DFT results

LAK on r2SCAN geometries gives an O atom (neighbours Ga at 1.86 Å (which has 3 O), Ga at 1.89 Å (4 O), Ga at 2.05 Å (5 O); 1.7 Å from the defect) at an O vacancy (charge +1; the missing O was bonded to 3 Ga; nearest metals Ga at 1.7 Å, Ga at 1.7 Å, Ga at 1.8 Å, Ga at 3.7 Å and Ga at 3.7 Å) in Ga2O3 with an amorphous structure (remark: not checked against measurements; a learned potential made the glass; this form is never the stable one in HSE06) an A_iso(¹⁷O) of -76.0 MHz, a principal ¹⁷O HFCC (smallest in magnitude) of -61.0 MHz, an intermediate-magnitude ¹⁷O A-tensor principal component of -61.0 MHz and a largest-magnitude ¹⁷O A-tensor principal component of -105 MHz.
DFT-r2SCAN gives a C–H defect pair (C_{Si}–H_{i}) in beta-Si3N4 (space group P6_3/m) (M_tot = 0 μ_B at q = -1, M_tot = 1 μ_B at q = -2) (remark: it has rearranged away from the named sites; one charge is never the lowest (negative U); one vibration describes it poorly; such values missed their lab check) a Huang-Rhys parameter for charge state -1, from the relaxed geometry of charge state -2 of 21, an effective phonon energy ħΩ in charge state -1, along the -1/-2 configuration coordinate of 85 meV, an effective phonon energy ħΩ in charge state -2, along the -1/-2 configuration coordinate of 46 meV and an emission bandwidth at 0 K for hole capture by a center of charge -2 of 0.52 eV.